## ordered TiSi$_{0.5}$Ge$_{0.5}$ (space group P2$_{1}$/m, No. 11), neutral titanium vacancy ($\mathrm{V_{Ti}}$) (site 4 of 4), 32 atoms per supercell
PBEsol results
density of states within about 0.4 eV of the Fermi level: 0.489 states/eV per atom

## ordered AlP$_{0.5}$As$_{0.5}$ (space group Pm, No. 6)
GFN1-xTB (tight binding) results
volume: 21 Å³/atom

## ZrSnS$_{3}$Se (space group P3m1, No. 156), nitrogen dopant on a selenium site ($\mathrm{N_{Se}}$), 1 out of 4
MACE-MPA-0+D3(BJ) (machine-learned potential) results
substitution energy: 2.4 eV

## clinopyroxene CaFeSi$_{2}$O$_{6}$, nitrogen dopant on an oxygen site ($\mathrm{N_{O}}$) (site 1 of 3), N doping level: 8.33%
AM05 results
calculated widest gap near the Fermi level: 0.472 eV
calculated gap between filled and empty levels: 0.065 eV

## In$_{2}$ScAlN$_{4}$ (space group P2/m, No. 10)
PBE results
mean distance from In to its 6 nearest neighbours: 2.332 Å

## TeI, sheet
PBE+D3(BJ) results
calculated widest gap near the Fermi level: 0.798 eV
calculated gap between filled and empty levels: 0.798 eV

## VSnSe$_{4}$ (space group C2/m, No. 12)
PBE+D3(BJ) results
mean spacing of the layers: 5.630 Å

## rock-salt scandium nitride (001) surface, 13.4 Å slab
PW91 results
remark: doubtful: it includes the strain energy of another functional's geometry
surface energy: 1.2 J/m2

## silicon carbide (SiC) (space group Amm2, No. 38), vanadium dopant on a silicon site (next to 4 C), 1 in every 16, with +3% equibiaxial strain parallel to (001) in the ordered crystal's frame
revPBE results
net spin moment of the cell: 1 μB
largest spin moment on one atom: 0.971 μB

## calcite (calcium carbonate)
r2SCAN+rVV10 results
hole mass (harmonic mean over directions): 2.614 m_e

## theta-Al2O3 (space group C2/m), (100) surface, 5.8 Å film
r2SCAN results
ionization potential: 7.3 eV

## PtNi$_{3}$ (001) surface (space group C2/m, No. 12), 8.5 Å slab
PBE results
density of states within about 0.2 eV of the Fermi level: 1.690 states/eV per atom
spin polarisation near the Fermi level: -76.37 %
largest spin moment on one atom: 0.823 μB

## Fe$_{2}$Co, film, in (001) orientation,, film thickness ~12 Å, {110}-oriented with respect to the parent cubic axes, Mo in place of the outermost Fe
PBEsol results
magnetic moment: 1.4 μB/atom

## ordered InSe$_{0.5}$S$_{0.5}$ (space group P$\bar{3}$m1, No. 164)
PBEsol+D3 results
remark: doubtful: it includes the strain energy of another functional's geometry
formation energy: -0.5 eV/atom

## Ge$_{2}$SnSi$_{3}$N$_{8}$ (space group Cm, No. 8)
PET-OMat-S (machine-learned potential) results
bulk modulus: 224 GPa

## Ag (space group Fm-3m)
LAK results
density of states within about 0.4 eV of the Fermi level: 0.285 states/eV per atom
Drude plasma energy (mean over directions): 9.264 eV
resistivity times mean free path, ρλ (mean over directions): 8.636 10⁻¹⁶ Ω m²
experimental value: plasma energy 9 eV

## B$_{3}$Al$_{2}$As$_{5}$ (100) surface (space group C2, No. 5), 16.5 Å slab
PBE results
electron affinity: 3.7 eV

## ScGaAl$_{2}$O$_{6}$ (space group R3, No. 146), neutral gallium vacancy ($\mathrm{V_{Ga}}$), 40-atom supercell, elemental reference states
PBEsol results
formation energy: 8.7 eV

## Nb$_{2}$Mo$_{2}$Ge$_{3}$Si$_{5}$ (space group Amm2, No. 38), neutral silicon vacancy ($\mathrm{V_{Si}}$) (next to 1 Ge, 3 Mo, 2 Nb and 4 Si), 36 atoms per supercell
PBEsol results
density of states within about 0.4 eV of the Fermi level: 0.412 states/eV per atom

## BaSrF$_{2}$Cl$_{2}$ (space group Imma, No. 74)
PBE results
static dielectric constant: 11

## ordered Hf$_{0.5}$Ti$_{0.5}$Ga$_{2}$ (space group I$\bar{4}$m2, No. 119), mercury dopant on a gallium site ($\mathrm{Hg_{Ga}}$) (next to 6 Ga, 2 Hf and 4 Ti), 1 out of 16
PBEsol results
lattice constant a: 3.980 Å
lattice constant c: 24.66 Å
mean distance from the doped site to its 12 nearest neighbours: 2.857 Å
change in volume per atom: 1.491 %

## Cd$_{3}$SeTe$_{2}$ (11$\bar{2}$0) surface (space group P3m1, No. 156), 9.2 Å slab
bond-order (force field) results
surface energy: 0.6 J/m2

## AuInSb (space group Amm2, No. 38)
SCAN results
density of states within about 0.4 eV of the Fermi level: 0.358 states/eV per atom

## ordered Sn$_{0.25}$Si$_{0.75}$O$_{2}$ (space group Immm, No. 71), neutral silicon vacancy ($\mathrm{V_{Si}}$) (site 1 of 2), 36-atom supercell, elemental reference states
PBEsol results
formation energy: 13.8 eV